Calculated properties

| formula | system | functional | remark | result |
|---|---|---|---|---|
| alpha-aluminum(III) oxide | C_{O}–La_{Al} pair, charge -1, spin 1/2, about C1 symmetry, nucleus: Al with 5 O at 1.89 to 2.04 Å and 1 C at 1.96 Å, 1.96 Å from the atom with the most spin | HSE06 | - | ²⁷Al nuclear quadrupole coupling constant (NQCC) -13.9 MHz; η 0.07; Voronoi spin population of the atom 0.006 electrons; spin-up minus spin-down s occupation in the atom's PAW sphere -0.003 electrons; Np↑ − Np↓ in the atom's PAW sphere -0.001 electrons; d-orbital spin population in the atom's PAW sphere 0.003 electrons |
| wurtzite aluminium nitride | Hf_{Al}–Sc_{Al} pair, charge -1, spin 1, about Cs symmetry, nucleus: Al with 4 N at 1.87 to 1.92 Å, 4.63 Å from the atom with the most spin | PBEsol on HSE06 geometries | the sign means little, as η is near 1 | ²⁷Al nuclear quadrupole coupling constant (NQCC) -1.71 MHz |